Computed values

cubic BaSrCrNbO₆ (F4̄3m, cubic) by GGA-PBEsol (remark: not the ground state; doubtful: the cell and its end members may not have kept one structure) => enthalpy of mixing ΔH_mix from the Fm3̄m end members Ba₂CrNbO₆ and Sr₂CrNbO₆ 5.145 meV atom⁻¹